DFT results

When the Pb_Si defect in Co₂ZrSi₂ (I4/mmm) (1 in 10) is calculated with r2SCAN-L, the density of states within about 0.4 eV of the Fermi level is 0.620 states/eV per atom.

We ran PBEsol on the (010) surface of BiAlTe3 (P21/m) (8.3 Å film) and found that its electron affinity is 4.20 eV.

When AcOH (R3̄m) is calculated with LDA (remark: doubtful: it includes the strain energy of another functional's geometry), the energy of formation is -2.41 eV/atom.

When the S_F defect in sodium hexafluorotitanate (P3̄1m) (1 in 18) is calculated with B3LYP, the calculated widest gap near the Fermi level is 2.382 eV, the calculated gap between filled and empty levels is 2.382 eV, the net spin moment of the cell is 1 μB and the largest spin moment on one atom is 0.666 μB.

We ran r2SCAN+D3(BJ)-ATM on N substituting for S (site 5 of 7) in W3Mo2S7Se3 (Cm) (1 in 14) and found that its calculated widest gap near the Fermi level is 0.696 eV and its calculated gap between filled and empty levels is 0.000 eV.

We ran r2SCAN+rVV10 on Pd substituting for Pt in CoPt3Se8 (R-3m) (8.33% Pd) and found that its density of states within about 0.4 eV of the Fermi level is 0.349 states/eV per atom.

When CuZn₃Ga (Cmcm) is calculated with PET-MAD-S 1.6 (machine-learned potential), the volume is 14.3 Å³/atom.

We ran WC on FeAu4Zn3 (P4/mmm) and found that its net moment is 0.37 μB/atom.

We ran r2SCAN+rVV10 on a neutral Si-on-Co antisite (site 2 of 2) in RuCo3Si8 (Fmmm) (24-atom cell) and found that its density of states within about 0.4 eV of the Fermi level is 0.289 states/eV per atom.

We ran HSE06 on the LaGa₃ (010) surface (C2/m) (10.6 Å film) and found that its density of states within about 0.2 eV of the Fermi level is 0.304 states/eV per atom.

We ran r²SCAN on the PtAuSn₄ (101) surface (P4/mmm) (7.6 Å film) (remark: doubtful) and found that its density of states within about 0.2 eV of the Fermi level is 0.369 states/eV per atom.

When Br substituting for Se in MgAl2Se4 (I-42m) (1 in 20) is calculated with r²SCAN, the substitution energy is 1.77 eV.

When the RbNa₂SbO₄ (100) surface (I4̄2m) (14.9 Å film) is calculated with HSE06, the calculated smallest direct gap is 4.087 eV.

When In₃GaTeSe₃ (Pm) is calculated with MACE-MPA-0+D3(BJ) (machine-learned potential), the bulk modulus is 26 GPa.

When the L21 ScNi₂Ga (110) surface (8.4 Å film) is calculated with HSE06 (remark: doubtful: it includes the strain energy of another functional's geometry), the surface energy is 1.42 J/m2.

We ran r2SCAN+D3(BJ) on a 2D sheet of Sc₂STe₂ (Cm) (1 layer) (remark: doubtful) and found that its ionization energy is 5.30 eV.